Simulation summary

Task: estimate the r²SCAN result for β-B2O3 (Cmc21).
Answer: density ρ 3.10 g/cc, signed distance to the hull of all other phases (positive above) 11 meV atom⁻¹ and cohesive energy 6.71 eV per atom
In experiments on it, the density is 3.11 g/cm³ (B2O3-II). In experiments on B2O3 (phase not stated), the cohesive energy is 754.43 kcal/mol, or 6.5431 eV per atom (single crystal, atomization enthalpy at 298.15 K).

Q: What does r²SCAN give for BaNd2MnSeS4 (Pnma)?
A: The density ρ is 4.96 g/cc and the signed distance to the hull of all other phases (positive above) is 25 meV atom⁻¹.

Q: What does r²SCAN give for Cs2AgAl3Te6 (C2/c)?
A: The density ρ is 4.52 g/cc, the signed distance to the hull of all other phases (positive above) is 0 meV atom⁻¹ and the cohesive energy is 3.22 eV per atom.

Task: estimate the rev-vdW-DF2 result for Bi2PTe3IBr2 (Cm).
Answer: density ρ 6.05 g/cc and signed distance to the hull of all other phases (positive above) 46 meV atom⁻¹

Q: What does r²SCAN give for NbAl5 (P-62c)?
A: The density ρ is 3.94 g/cc, the signed distance to the hull of all other phases (positive above) is 93 meV atom⁻¹, the cohesive energy is 4.29 eV per atom and the DOS at E_F is 0.67 per eV per atom.

Q: What does r²SCAN+rVV10 give for La2SnSe (P4/mmm)?
A: The density ρ is 6.17 g/cc, the signed distance to the hull of all other phases (positive above) is 20 meV atom⁻¹, the cohesive energy is 5.23 eV per atom and the DOS at E_F is 0.20 per eV per atom.

Q: What does r²SCAN give for Rb2LiHgF6 (Fm-3m)?
A: The density ρ is 5.39 g/cc, the signed distance to the hull of all other phases (positive above) is 5 meV atom⁻¹, the cohesive energy is 3.25 eV per atom and the DOS at E_F is 0.41 per eV per atom.

Task: estimate the r²SCAN+rVV10 result for Ba11AlAs9 (Iba2).
Answer: density ρ 5.25 g/cc, signed distance to the hull of all other phases (positive above) 11 meV atom⁻¹ and cohesive energy 3.99 eV per atom

Task: estimate the PBEsol result for Cs2Ag3 (Immm).
Answer: density ρ 6.12 g/cc, signed distance to the hull of all other phases (positive above) 86 meV atom⁻¹ and DOS at E_F 0.26 per eV per atom

Task: estimate the r²SCAN+rVV10 result for InIrS3 (R-3).
Answer: density ρ 7.00 g/cc, signed distance to the hull of all other phases (positive above) 46 meV atom⁻¹ and cohesive energy 4.47 eV per atom

Q: What does r²SCAN+rVV10 give for HgGaGeSi4As3 (P1)?
A: The density ρ is 5.08 g/cc, the signed distance to the hull of all other phases (positive above) is 83 meV atom⁻¹ and the cohesive energy is 3.68 eV per atom.

Q: What does r²SCAN give for Fe7Si3 (R-3m)?
A: The density ρ is 7.37 g/cc, the signed distance to the hull of all other phases (positive above) is 37 meV atom⁻¹, the cohesive energy is 4.86 eV per atom and the DOS at E_F is 0.62 per eV per atom.

Q: What does r²SCAN give for CaScZnGaAs2O2 (R3m)?
A: The density ρ is 4.76 g/cc, the signed distance to the hull of all other phases (positive above) is 214 meV atom⁻¹ and the cohesive energy is 4.50 eV per atom.

Q: What does r²SCAN give for aluminum tantalate (AlTaO4) (I41md)?
A: The density ρ is 7.30 g/cc, the signed distance to the hull of all other phases (positive above) is 42 meV atom⁻¹ and the cohesive energy is 6.99 eV per atom.
In experiments on AlTaO4 (alumotantite, Pbcn), the density is 7.47 g/cm³.

Q: What does r²SCAN+D4 give for ScSb3Te6 (R-3m)?
A: The density ρ is 5.98 g/cc and the signed distance to the hull of all other phases (positive above) is 7 meV atom⁻¹.

Task: estimate the revTPSS result for Sr3AuSi3 (C2/m).
Answer: density ρ 4.92 g/cc and DOS at E_F 0.42 per eV per atom

Q: What does r²SCAN give for ZrNi2B2C (P4/nmm)?
A: The density ρ is 6.62 g/cc, the cohesive energy is 6.33 eV per atom and the DOS at E_F is 0.387 per eV per atom.

Q: What does r²SCAN give for Sc3Hf6Ir6PdPt2Bi3Sb6 (Imm2)?
A: The density ρ is 12.11 g/cc, the signed distance to the hull of all other phases (positive above) is 38 meV atom⁻¹ and the cohesive energy is 5.83 eV per atom.

Task: estimate the r²SCAN+rVV10 result for AgGaSi2P4 (I-42m).
Answer: density ρ 3.83 g/cc, signed distance to the hull of all other phases (positive above) 48 meV atom⁻¹ and cohesive energy 3.95 eV per atom

Q: What does r²SCAN give for LiCaAg2 (Fm-3m)?
A: The density ρ is 5.12 g/cc, the signed distance to the hull of all other phases (positive above) is 68 meV atom⁻¹, the cohesive energy is 2.52 eV per atom and the DOS at E_F is 0.36 per eV per atom.

Q: What does r²SCAN+rVV10 give for BaPr3Cu4 (P-6m2)?
A: The density ρ is 6.14 g/cc, the signed distance to the hull of all other phases (positive above) is 32 meV atom⁻¹ and the DOS at E_F is 0.66 per eV per atom.

Task: estimate the r²SCAN+rVV10 result for aluminum antimonide (AlSb) (Cm).
Answer: density ρ 4.12 g/cc, signed distance to the hull of all other phases (positive above) 120 meV atom⁻¹ and cohesive energy 3.39 eV per atom
Measurements on AlSb (F-43m) find a density of 4.18 g/cm³ (solid at its melting point) and a cohesive energy of 160 kcal/mol, or 3.47 eV per atom.

Task: estimate the r²SCAN result for ZnMoN2 (P63/mmc).
Answer: density ρ 8.05 g/cc and cohesive energy 4.59 eV per atom

Task: estimate the r²SCAN result for LiMo2N3 (P63/mmc).
Answer: density ρ 6.96 g/cc, signed distance to the hull of all other phases (positive above) 26 meV atom⁻¹, cohesive energy 5.30 eV per atom and DOS at E_F 0.21 per eV per atom